[HSE] BiAgLa2 (space group No. 123), neutral Bi vacancy, 32-atom cell: density of electronic states g(E) within roughly 0.4 eV on either side of the Fermi level = 0.781 states/eV per atom
[GGA-PBEsol] Ni2SrAs2O8 (space group No. 148), N atom occupying an O lattice site (4-fold site), 1 in 32: total spin magnetic moment of the cell = 15 μ_B, maximum site-projected spin moment = 1.561 μ_B
[MVS] Mg4BC (space group No. 156): calculated band gap Eg = 0.00 eV
[GGA-PBEsol] Sc4RhPd2Au (space group R-3m), neutral Pd-on-Au antisite, 32-atom cell: density of electronic states g(E) within roughly 0.4 eV on either side of the Fermi level = 0.665 states/eV per atom
[r²SCAN] ruthenia (RuO2) (space group No. 136), (110) slab, 15.8 Å film: density of electronic states g(E) within roughly 0.2 eV on either side of the Fermi level = 0.565 states/eV per atom
[PET-OMAD-S (machine-learned potential)] MgCdSSe (space group Cm), (010) surface, 4.2 Å film: specific surface energy = 0.38 J/m^2
[DD-RSH-CAM] CuYSe2 (space group No. 156), neutral H at an interstitial site, 36-atom cell (remark: doubtful): calculated largest eigenvalue gap in the neighborhood of the Fermi level = 1.604 eV, calculated E_LUMO − E_HOMO = 1.604 eV
[PBEsol+DMFT] Pt3Ni2Co2Mn (space group No. 8): largest local d moment surviving at long times in the paramagnet = 3.838 μ_B, max. d-shell μ_inst = 3.957 μ_B
[HSE] Sn2Sc6N (space group No. 225), (111) slab, 5.1 Å film: calculated band gap Eg = 0.00 eV
[GGA-PBEsol] Bi5InMg6 (space group No. 2), (010) slab, 6.5 Å film: specific surface energy = 0.52 J/m^2
[r²SCAN] AlWN2 (space group No. 156): volume = 11.1 Å³/atom
[r²SCAN] ZnSr2GeN (space group No. 11), (010) slab, 9.4 Å film: density of electronic states g(E) within roughly 0.2 eV on either side of the Fermi level = 0.700 states/eV per atom